Simulation summary

With DD-r2SCANH, we obtain for C₁₆H₂₂O₈ (#2) (at 1 GPa) a theoretical minimum direct band gap of 5.582 eV.

With SevenNet-0 (machine-learned potential), we obtain for IrP (Pnma) (remark: doubtful: it relaxed to a cell whose proportions differ from the given one's by over 8%) a cell volume per atom of 15.5 Å^3/atom.

With LDA, we obtain for Cu6InSn (P-6m2) a cell volume per atom of 13.4 Å^3/atom.

With GAM, we obtain for Sr₃NiO₄ (#167) a highest spin moment of any atom of 1.269 μB.